DFT results

Formula	Symmetry	Case	Functional	Remark	Result
Cd1 Mg3 Te4	P-43m	S-on-Te substitution, ordered alloy	r2SCAN+rVV10	-	Bader charge of the S atom in charge state 0 -1.52 e
H-passivated GaN(000-1)	-	neutral S atom on N's site, θ_H = 0.75 ML, cell area 1.05 nm²	r2SCAN+rVV10	the polar slab has an unscreened field	Bader charge of the S atom in the third atomic layer -1.07 e
Al2 As1 Sb1	P-4m2	S-on-As substitution, ordered alloy	r2SCAN+rVV10	-	Bader charge of the S atom in charge state +1 -1.66 e